DFT results

Na<sub>4</sub>Sc<sub>3</sub>InSi<sub>8</sub>O<sub>24</sub> (P2) | DFT (r2SCAN) | crystallographic density D<sub>x</sub> 3.44 g/cm³ | decomposition energy (negative if stable) 1 meV per atom | cohesive energy E<sub>c</sub> 6.14 eV atom⁻¹
V5Ge (P42/mmc) | revTPSS | crystallographic density D<sub>x</sub> 6.90 g/cm³ | DOS at the Fermi level 1.23 per eV per atom
VAl<sub>8</sub> (I4/mmm) | DFT (r2SCAN) | crystallographic density D<sub>x</sub> 3.14 g/cm³ | decomposition energy (negative if stable) 91 meV per atom | cohesive energy E<sub>c</sub> 3.77 eV atom⁻¹ | DOS at the Fermi level 0.49 per eV per atom
Hf5Te (C2/m) | DFT (r2SCAN) | crystallographic density D<sub>x</sub> 12.74 g/cm³ | decomposition energy (negative if stable) 135 meV per atom | cohesive energy E<sub>c</sub> 5.84 eV atom⁻¹ | DOS at the Fermi level 0.64 per eV per atom
Nb<sub>2</sub>Se (P4/nmm) | r2SCAN+rVV10 | crystallographic density D<sub>x</sub> 7.71 g/cm³ | decomposition energy (negative if stable) 7 meV per atom | cohesive energy E<sub>c</sub> 6.04 eV atom⁻¹ | DOS at the Fermi level 0.61 per eV per atom
AuInI<sub>4</sub> (C2/c) | r2SCAN+rVV10 | crystallographic density D<sub>x</sub> 5.57 g/cm³ | decomposition energy (negative if stable) 61 meV per atom | cohesive energy E<sub>c</sub> 2.41 eV atom⁻¹
CaBe2Ge2-type SrPd<sub>2</sub>Sb<sub>2</sub> | DFT (r2SCAN) | crystallographic density D<sub>x</sub> 7.70 g/cm³ | decomposition energy (negative if stable) -26 meV per atom | cohesive energy E<sub>c</sub> 3.85 eV atom⁻¹ | DOS at the Fermi level 0.41 per eV per atom
TbCoGa<sub>4</sub>Ge (P4/mmm) | DFT (r2SCAN) | crystallographic density D<sub>x</sub> 7.89 g/cm³ | decomposition energy (negative if stable) 37 meV per atom | DOS at the Fermi level 0.45 per eV per atom
Y<sub>4</sub>Ir<sub>2</sub>Cl (R-3m) | r2SCAN+D4 | crystallographic density D<sub>x</sub> 6.95 g/cm³ | decomposition energy (negative if stable) 151 meV per atom | DOS at the Fermi level 0.58 per eV per atom
Bi3SbO7 (P-1) | DFT (r2SCAN) | crystallographic density D<sub>x</sub> 8.65 g/cm³ | decomposition energy (negative if stable) -13 meV per atom | cohesive energy E<sub>c</sub> 4.09 eV atom⁻¹
La<sub>2</sub>Ni<sub>3</sub>IrSi<sub>4</sub> (P4mm) | DFT (r2SCAN) | crystallographic density D<sub>x</sub> 7.59 g/cm³ | decomposition energy (negative if stable) 33 meV per atom | cohesive energy E<sub>c</sub> 5.59 eV atom⁻¹ | DOS at the Fermi level 0.58 per eV per atom
thorium nitride fluoride (ThNF) (R-3m) | optB86b-vdW | crystallographic density D<sub>x</sub> 9.38 g/cm³ | decomposition energy (negative if stable) -110 meV per atom
Sm<sub>2</sub>NiRh (P2<sub>1</sub>/m) | DFT (r2SCAN) | crystallographic density D<sub>x</sub> 8.94 g/cm³ | decomposition energy (negative if stable) 0 meV per atom | DOS at the Fermi level 0.60 per eV per atom
Er3CuSiS7 (P63) | r2SCAN+rVV10 | crystallographic density D<sub>x</sub> 5.85 g/cm³ | decomposition energy (negative if stable) -36 meV per atom [experiment: density 5.785 g/cm³ (hexagonal, calculated from X-ray cell)]
Gd<sub>2</sub>Ru<sub>2</sub>In (Immm) | DFT (r2SCAN) | crystallographic density D<sub>x</sub> 9.64 g/cm³ | decomposition energy (negative if stable) 31 meV per atom | cohesive energy E<sub>c</sub> 4.98 eV atom⁻¹ | DOS at the Fermi level 0.68 per eV per atom
Nb2S (C2/m) | DFT (r2SCAN) | crystallographic density D<sub>x</sub> 6.83 g/cm³ | decomposition energy (negative if stable) 16 meV per atom | cohesive energy E<sub>c</sub> 6.05 eV atom⁻¹ | DOS at the Fermi level 0.55 per eV per atom